DFT results

Within DFT-LDA, Cs2TeO4 (I-42m) (on the lattice of Rb2TeO4) is found to have a wavenumber of the lowest-lying optical phonon at the Brillouin zone centre (negative if imaginary) of -68.58 cm⁻¹, an orientationally averaged electronic relative permittivity ε_r,∞ of 2.472, a n_avg (long-wavelength limit, mean over directions) of 1.572 and a birefringence Δn (n_e − n_o) of -0.022.